r2SCAN+rVV10 run on C14H20N6O8S2Zn in P-1, triclinic finished: me* = 7.30 m_e
DFT (r2SCAN) run on AlZnIr2Y2 in Ibam, orthorhombic finished: ħω_p = 3.83 eV, square root of the mean-square Fermi velocity = 4.44 ×10⁵ m/s, ρ0 × λ = 16.1 ×10⁻¹⁶ Ω m², minimum plasma energy ħω_p = 2.70 eV, maximum plasma frequency = 4.42 eV, product of resistivity and electron mean free path along the most favourable axis = 12.4 ×10⁻¹⁶ Ω m²
r2SCAN+U run on Ni2K3O4 in P2_1/m, monoclinic finished: shortest Ni–O bond length = 1.79 Å, shortest K–O bond length = 2.60 Å
DFT (r2SCAN) run on GaFe4Ge3 in R3, rhombohedral finished: Fe 3d electron count per atom (filled states) = 6.9, band center ε_3d − EF of occupied Fe states = -2.59 eV, Ga 4s electron count per atom (filled states) = 1.2, band center ε_4s − EF of occupied Ga states = -7.19 eV, Ga 4p electron count per atom (filled states) = 2.4, band center ε_4p − EF of occupied Ga states = -4.63 eV
DFT (r2SCAN) run on Mn2VTa3 in P4/mmm, tetragonal finished: shortest Ta–Mn bond length = 2.64 Å, shortest Ta–V bond length = 2.72 Å
r2SCAN+rVV10 run on ordered ZrSe1.5S0.5 in Pmn2_1, orthorhombic finished: formation enthalpy = -1.6 eV atom⁻¹
r2SCAN+rVV10 run on NaTl2NbSe4 in I-4 finished: formation enthalpy = -0.8 eV atom⁻¹
DFT (r2SCAN) run on Ga2Ir7Sr3 in R-3m, rhombohedral finished: shortest Ir–Ga bond length = 2.53 Å, nearest-neighbour spacing d(Ir–Ir) = 2.68 Å, shortest Sr–Ir bond length = 3.13 Å, shortest Sr–Ga bond length = 3.20 Å
r2SCAN+rVV10 shifted to the HSE06 gap run on C13H12N4O3S in P2_1/m, monoclinic finished: static refractive index n(0) = 1.92, electronic dielectric constant = 3.70, refractive index at 589 nm = 2.15, Δn(λ → ∞) = 0.747, optical birefringence at 589 nm = 1.212, E_onset (direct absorption, α = 1/μm) = 2.62 eV
r2SCAN+rVV10 run on AcYTl2S4 in P2/m, monoclinic finished: Tl 6s electron count per atom (filled states) = 1.9, centroid of the occupied Tl 6s PDOS (E_VBM = 0) = -4.40 eV, Tl 6p electron count per atom (filled states) = 0.9, Y 4d electron count per atom (filled states) = 1.7, Ac 6d electron count per atom (filled states) = 1.8, Ac 5f electron count per atom (filled states) = 0.5
r2SCAN+U+rVV10 run on CrF5 in C2/c finished: electron effective mass for density of states calculations = 3.2 m_e, NC (300 K) = 1.5e+20 per cm³, spacing of the two lowest conduction bands in the spin channel of the CBM = 0.08 eV, separation between Ec↑ and Ec↓ = 0.87 eV, hole eff. mass = 11 m_e, density-of-states mass md* for holes = 6.8 m_e
DFT (r2SCAN) run on HgAl2Se4 in Fd-3m finished: pressure coefficient of the band gap dE_g/dP = 60.7 meV/GPa, calculated volumetric deformation potential of the energy gap = -4.30 eV, calculated volume deformation potential of the minimum direct band gap = -4.29 eV, bulk modulus (K) = 70.8 GPa; vs experimental value: HgAl2Se4 (defect chalcopyrite, I-4): bulk modulus 66 GPa